SnTi2O6 (space group C2), +1.5% biaxial strain in the (001) plane; B3LYP+D3(BJ)-ATM; calculated smallest direct gap 5.564 eV
gallium phosphide, +1.2% biaxial strain in the (001) plane; HSE06@PBE; calculated smallest direct gap 2.235 eV; vs experiment: unstrained GaP (F-43m): smallest direct gap = 2.9 eV (extrapolated to 0 K, photoconductivity)
Au₃Pb (space group Pmmn, #59); PBE+D3; density of states within about 0.2 eV of the Fermi level 0.297 states/eV per atom
O₅WZr (space group Amm2, #38); DFT-r2SCAN; formation energy -2.78 eV/atom
Nb₂ReTi (space group P2/m, #10); DFT-PBEsol (remark: without LO-TO splitting); highest zone-center phonon frequency 257 cm-1
AgGeN₄Sc₂ (space group P-6m2, #187); vdW-DF-C09 (remark: doubtful); density of states within about 0.2 eV of the Fermi level 0.204 states/eV per atom
InN₄Sc₃ (space group P4/mmm, #123), on the lattice of YSc3N4; DFT-PBE; bulk modulus 157 GPa
GeHfSi₃Ti (space group C2, #5), +1% uniaxial strain along [100], other dimensions held; PET-OMAD-S (machine-learned potential); energy relative to the unstrained cell 1.246 meV/atom; uniaxial stress, positive in tension 2.579 GPa
ZrSnS2Se2 (space group Pm), +1.2% biaxial strain in the (100) plane; DFT (LDA); energy relative to the unstrained cell 2.628 meV/atom; mean in-plane stress, positive in tension 1.331 GPa
Al₄S₂SeTe (space group P3m1, #156), +1.5% uniaxial strain along [1-100]; PET-OMAD-S+D3(BJ) (machine-learned potential); energy relative to the unstrained cell 1.016 meV/atom; uniaxial stress, positive in tension 1.082 GPa
Hf₆O (space group P-31c, #163), +2% biaxial strain in the (0001) plane; PET-OMat-S (machine-learned potential); volume 20.1 Å³/atom
FeNiPt₂ (space group Pmmm, #47), +1.2% uniaxial strain along [001]; DFT-PBE; calculated band gap 0.00 eV